AuAs in Cmcm was studied in DFT-r2SCAN, where its intrinsic resistivity at 300 K equals 20.6 micro-ohm cm.

Ti₂MoSi in Ama2 was studied in DFT-PBEsol (remark: doubtful), where its intrinsic resistivity at 300 K equals 107.8 micro-ohm cm.

Within DFT-PBEsol, HfZrTiN3 in P-6m2 is found to have an intrinsic resistivity at 300 K of 18.8 micro-ohm cm.

Within DFT-PBEsol, WCuAl₄ in I4/mmm is found to have an intrinsic resistivity at 300 K of 10.1 micro-ohm cm.